DFT results

Crystal, Symmetry, Method, C_abs/V of a small sphere in water (400–700 nm) [μm²/μm³], C_abs/V of a small sphere in water (700–1350 nm) [μm²/μm³]
La-Mg-Ni compound LaMg₂Ni, Cmcm, r2SCAN meta-GGA, 17, 5.2
Ba-Mg-Ag compound Ba₂Mg₃Ag₂, C2/m, r2SCAN meta-GGA, 28, 4.8
palladium gallium antimonide Pd₉GaSb₂, P4/mmm, r2SCAN meta-GGA, 12, 2.8
nickel gallium arsenide Ni₅GaAs₂, Immm, r2SCAN meta-GGA, 21, 4.5
Pd-Rh-Sn compound Pd₂RhSn, I4̄m2, r2SCAN meta-GGA, 19, 5.7
palladium indium germanide Pd₅In₂Ge, Pbam, r2SCAN meta-GGA, 23, 5.8
lithium rhodium boride Li₂Rh₃B₂, Pbam, r2SCAN meta-GGA, 18, 6.7
Sr4Pt3Ag, Pmm2, r2SCAN meta-GGA, 18, 6.7